Computed values

Ti₇Cl₁₆ (space group P2₁/c) by r²SCAN+U → C11 37.2 GPa, C12 5.5 GPa, C13 10.3 GPa, C22 24.2 GPa, C23 9.2 GPa, C33 26.4 GPa